Simulation summary

* bare Rh(111) facet, reaction O2 → O* + O* (dissociative adsorption), 0.99 nm² cell: r²SCAN+rVV10 (remark: this method missed its lab check on barriers; r2SCAN+rVV10's magnetism here may be an artefact) activation barrier (from the adsorbed state) 0.19 eV, transition-state energy (relative to the separated reactants) -1.47 eV, reverse barrier 2.99 eV
* carbon (Fd-3m), in compression along [111], other stresses relaxed: r²SCAN transverse strain (perpendicular to the load and to [1-10], at 29% compressive strain) 9.0 %, transverse strain (perpendicular to the load and to [1-10], at 30% compressive strain) 11.7 %
* oxygen interstitial (O_i) in a-InGaZnO4 quenched at a rate of 3 K/ps, charge -1, with O bonded to Zn at 2.01 Å, Ga at 2.02 Å, Ga at 2.15 Å, Zn at 2.17 Å: r²SCAN (remark: a learned potential made the glass) Bader charge of that O -1.16 e
* Al(dmap)(CH3)2 adsorbed on Cu(111), dmap: 1-dimethylamino-2-propoxide: optB88-vdW//rev-vdW-DF2 (remark: the same calculation in rev-vdW-DF2 missed its lab check on binding energies) harmonic free energy of adsorption at 10 Pa (200 °C) 0.24 eV, harmonic free energy of adsorption at 10 Pa (300 °C) 0.52 eV, harmonic free energy of adsorption at 10 Pa (400 °C) 0.79 eV
* a free-standing (101) film of 5 cation layers cut from polar orthorhombic (Pca21) ZrO2, polar axis c, bare, faces named by its polarization as cut: PBEsol on r²SCAN+rVV10 geometries (remark: not checked against measurements; the film left that phase as it relaxed, and what it became depends on the search) excess energy per surface area (mean of both faces, relative to the crystal) 1.614 J/m², energy relative to the bulk monoclinic (P21/c) phase 799.5 meV per cation, vacuum level at the polarization's positive face minus that at its negative face 0.00 eV
* hydroxylated α-Al2O3(0001) (5.1 terminal OH/nm², 5.1 bridging OH/nm²): r²SCAN on r²SCAN+rVV10 geometries electronic dielectric constant (in the middle of a thin slab, along its normal) 3.1
* EtSH adsorbed on α-cristobalite SiO2(101) with 4.9 F per nm², coverage 0.61 per nm², intact: HSE06-D3//r²SCAN+rVV10 (remark: not checked against measurements) adsorption energy (negative if bound) -0.40 eV
* a-SrTiO3, reaction Ti-O + H2O → Ti-OH + H-O of one molecule with one Ti-O bond, at one 1.8 Å bond picked for a low transition state, with the attacked Ti bonded to 5 O, and the leaving O to 1 Ti and 3 Sr at angles of 100°, 100° and 106° to the bond: PBE0-D3(BJ) on r²SCAN+rVV10 geometries (remark: barely checked against measurements; a learned potential made the glass; other bonds change too; probably about 0.2 eV too low, to judge by coupled cluster on molecules; the search is unsure in glasses with a metal; includes the molecule's move from another atom, where it may react more easily; the attacked bond doesn't fully break; a higher saddle may lie on the way) activation barrier (from the molecule's lowest state beside the bond) 0.27 eV